Simulation summary

r²SCAN with HSE06 band edges gives a H monovacancy in (H₃O)LiSO₄ (Pna2₁) (site 4a at 0.01 0.18 0.48, in the growth that favours it most) (remark: further charges may be stable) a formation energy in the 0 charge state with the Fermi level at the valence band maximum of 0.84 eV and a formation energy in the -1 charge state with the Fermi level at the valence band maximum of 3.25 eV.
r²SCAN with HSE06 band edges gives a Si monovacancy in BaSi₆N₈ (Imm2) (site 4d at 0 0.37 0.48, in the growth that favours it most) a formation energy in the -3 charge state with the Fermi level at the valence band maximum of 13.96 eV and a formation energy in the -4 charge state with the Fermi level at the valence band maximum of 18.18 eV.
DFT-HSE06 gives the (001) surface of Mg(ClO4)2 (P21/c) (ending in half a plane of O over half a plane of O, half a plane of Cl, half a plane of O, half a plane of O and Mg, from the bulk band edges) an ionisation energy of 10.17 eV.
DFT-r2SCAN predicts that Sc4RuCu2Ga (R-3m) has an average volume per atom of 17.2 Å³/atom.
DFT-r2SCAN predicts that a (110)-oriented W₂Ga₅ surface (P4/mbm) (terminated by WGa₂ over 2 Ga) has an isotropic part of the surface stress tensor (positive for tension) of 2.3 N/m.
r²SCAN with HSE06 band edges predicts that substitutional Zr on the Y site in Y(CN₂)F (P2₁/m) has a zero-phonon line energy E_ZPL for capture of a hole by the defect with charge 0 of 3.25 eV, a Franck–Condon shift for hole capture at charge 0 of 0.74 eV, an average phonon energy for hole capture in charge state 0 of 88 meV, a lower limit of the Huang-Rhys parameter for hole capture at q = 0 of 8.4, a classical NMP hole-capture barrier (initial charge state 0) of 2.15 eV and an emission maximum assuming radiative hole capture by a center of charge 0 of 2.52 eV.
DFT-r2SCAN predicts that a (100)-oriented Cu₂MgSiSe₂S₂ surface (C2) (terminated by half a plane of Cu over SeS, from the bulk band edges) has an EA of 3.24 eV.
DFT-r2SCAN predicts that Li hopping between interstitial positions in GeO₂ (P3₁21) (α-quartz, q = +1) has a [0 0 1] migration barrier of 0.18 eV and a 3D migration energy E_m (upper bound) of 1.04 eV.
r²SCAN+rVV10 predicts that a (101̄)-oriented C₈H₁₁NO₇ surface (P1̄) (terminated by H over H₂O, from the bulk band edges) has an ionisation energy of 5.35 eV.
DFT-HSE06 predicts that a complex of substitutional Ba on the Hf site and substitutional F on the O site in m-HfO₂ has a total magnetic moment in charge state -1 of 0 μ_B and a total magnetic moment in charge state -3 of 0 μ_B.
DFT-r2SCAN gives the (310) surface of IrAs3 (Im-3) (ending in half a plane of Ir over As, from the bulk band edges) an EA of 3.79 eV.
DFT-r2SCAN gives a random alloy of FeAl₁₋ₓSiₓ (x = 0.767) (Pm3̄m) a ⟨d_NN(Fe–Al)⟩ of 2.42 Å and a ⟨d_NN(Fe–Si)⟩ of 2.37 Å.
DFT-r2SCAN predicts that the (10-12) surface of ZnFeIrO6 (P-31c) (ending in O over 2 O, O and FeIr) has an isotropic part of the surface stress tensor (positive for tension) of 1.5 N/m.
DFT-r2SCAN gives a dilute Mg solute in C15 LaNi₂ (Fd3̄m) (remark: it replaces La) an enthalpy of solution at saturation of -0.14 eV and a ΔV of -9.7 Å³ per solute atom.
DD-RSH-CAM predicts that antisite Zn on the Se sublattice in MgZnSe₂ (Pmn2₁) (site 2a at 0 0.43 0.13) has a (+/2+) double donor level above the valence band of 2.05 eV, a (+/2+) double donor level below the conduction band of 1.77 eV, a (0/+) donor level above the valence band of 2.57 eV, a (0/+) donor level below the conduction band of 1.24 eV, a (-/0) acceptor level above the valence band of 3.08 eV and a (-/0) acceptor level below the conduction band of 0.73 eV.
r²SCAN+rVV10 predicts that YIn₄Cl₇ (C2/m) has an average volume per atom of 29.4 Å³/atom.
r²SCAN+rVV10 predicts that TlReO2F4 (P-421m) has an average volume per atom of 17.4 Å³/atom.
r²SCAN with HSE06 band edges predicts that a Te monovacancy in CuGaTeS (Cc) (in the growth that favours it most) (remark: further charges may be stable) has a formation energy for E_F in the middle of the band gap of 1.81 eV.
DFT-HSE06 predicts that the (101) surface of LaMnN2 (Pmmn) (ending in La over MnN, from the bulk band edges) (remark: The ionisation energy lies outside the usual range, so it may be wrong) has an EA of 0.94 eV.
r²SCAN+rVV10 with HSE06 band edges gives antisite Hg on the Mg sublattice in Mg₃HgTe₄ (P4̄3m) (in the growth that favours it most) a formation energy in the +2 charge state with the Fermi level at the valence band maximum of 0.05 eV and a formation energy in the 0 charge state with the Fermi level at the valence band maximum of 0.03 eV.
r²SCAN with HSE06 band edges gives a K self-interstitial in K₄SnO₄ (P1̄) a (0/+) donor level above the valence band of 3.89 eV and a (0/+) donor level below the conduction band of 0.12 eV.
DFT-r2SCAN gives the (010) surface of BaHf2O5 (C2/m) (ending in BaHf2O5 over BaHf2O5) a filled surface-state level above E_v of 0.45 eV and an isotropic part of the surface stress tensor (positive for tension) of 1.7 N/m.
r²SCAN with HSE06 band edges predicts that antisite Ge on the Sn sublattice in SnGeO₄ (I4₁md) has a (0/+) donor level above the valence band of 0.38 eV and a (0/+) donor level below the conduction band of 2.68 eV.
DFT-r2SCAN predicts that a dilute S solute in body-centered cubic Mo (remark: it replaces Mo) has a dissolution energy from the elemental solute of 1.24 eV, an enthalpy of solution at saturation of 2.70 eV, a ΔV of -3.9 Å³ per solute atom and a strongest impurity–vacancy binding energy (vacancy on a neighbouring site) of 0.80 eV.